First-principles data

Formula  Space group  Method  ΔEf [eV per atom]
FrKTl2Cl8  I-4  r2SCAN+rVV10  -1.41